DFT results

r2SCAN + spin-orbit coupling run on ordered Rb0.5K0.5SrBi in P4mm finished: valence-band spin splitting = 0.00 meV, CB spin splitting = 0.00 meV, conduction-band spin-splitting coefficient α = 0.15 eV Å
r2SCAN + spin-orbit coupling run on Bi1 Br6 Cs3 in P4_2/m finished: valence-band spin splitting = 0.00 meV, valence-band spin-splitting constant = 0.00 eV Å, CB spin splitting = 0.00 meV, conduction-band spin-splitting coefficient α = 0.00 eV Å
r2SCAN + spin-orbit coupling run on Cl8 K2 Se1 in C2/m finished: valence-band spin splitting = 0.00 meV, valence-band spin-splitting constant = 0.00 eV Å, CB spin splitting = 0.00 meV, conduction-band spin-splitting coefficient α = 0.00 eV Å
r2SCAN + spin-orbit coupling run on Bi1 O4 Y1 in P2/c finished: valence-band spin splitting = 0.00 meV, valence-band spin-splitting constant = 0.00 eV Å, CB spin splitting = 0.00 meV, conduction-band spin-splitting coefficient α = 0.00 eV Å
r2SCAN + spin-orbit coupling run on I5 K2 N1 O1 Ru1 in Pnma finished: valence-band spin splitting = 0.00 meV, valence-band spin-splitting constant = 0.00 eV Å, CB spin splitting = 0.00 meV, conduction-band spin-splitting coefficient α = 0.00 eV Å
r2SCAN + spin-orbit coupling run on La1 O3 Sb1 in P2_1/m finished: valence-band spin splitting = 0.00 meV, valence-band spin-splitting constant = 0.00 eV Å, CB spin splitting = 0.00 meV, conduction-band spin-splitting coefficient α = 0.00 eV Å
r2SCAN + spin-orbit coupling run on K2HgTiS4 in I-4 finished: valence-band spin splitting = 26 meV, CB spin splitting = 0.00 meV
r2SCAN + spin-orbit coupling run on In2 K4 O21 Si8 in P2_1/c finished: valence-band spin splitting = 0.00 meV, valence-band spin-splitting constant = 0.00 eV Å, CB spin splitting = 0.00 meV, conduction-band spin-splitting coefficient α = 0.00 eV Å
r2SCAN + spin-orbit coupling run on ordered Rb0.5K0.5OH in I4/m finished: valence-band spin splitting = 0.00 meV, valence-band spin-splitting constant = 0.00 eV Å, CB spin splitting = 0.00 meV, conduction-band spin-splitting coefficient α = 0.00 eV Å
r2SCAN + spin-orbit coupling run on Be1 Cd3 O4 in Pmn2_1 finished: valence-band spin splitting = 0.00 meV, CB spin splitting = 0.00 meV
r2SCAN + spin-orbit coupling run on La1 Li1 N3 Pa1 in Cmcm finished: valence-band spin splitting = 0.00 meV, valence-band spin-splitting constant = 0.00 eV Å, CB spin splitting = 0.00 meV, conduction-band spin-splitting coefficient α = 0.00 eV Å
r2SCAN + spin-orbit coupling run on Ac1 Ge1 N5 Th2 in I4/mcm finished: valence-band spin splitting = 0.00 meV, valence-band spin-splitting constant = 0.00 eV Å, CB spin splitting = 0.00 meV, conduction-band spin-splitting coefficient α = 0.00 eV Å
r2SCAN + spin-orbit coupling run on Cs2 H6 Pt1 in Fm-3m finished: valence-band spin splitting = 0.00 meV, valence-band spin-splitting constant = 0.00 eV Å, CB spin splitting = 0.00 meV, conduction-band spin-splitting coefficient α = 0.00 eV Å
r2SCAN + spin-orbit coupling run on Al1 F6 H6 K1 O2 in Pa-3 finished: valence-band spin splitting = 0.00 meV, valence-band spin-splitting constant = 0.00 eV Å, CB spin splitting = 0.00 meV, conduction-band spin-splitting coefficient α = 0.00 eV Å
r2SCAN + spin-orbit coupling run on C2H4N6O4 in P-1 finished: valence-band spin splitting = 0.00 meV, valence-band spin-splitting constant = 0.00 eV Å, CB spin splitting = 0.00 meV, conduction-band spin-splitting coefficient α = 0.00 eV Å
r2SCAN + spin-orbit coupling run on I2 Si1 Y2 in P-3m1 finished: valence-band spin splitting = 0.00 meV, valence-band spin-splitting constant = 0.00 eV Å, CB spin splitting = 0.00 meV, conduction-band spin-splitting coefficient α = 0.00 eV Å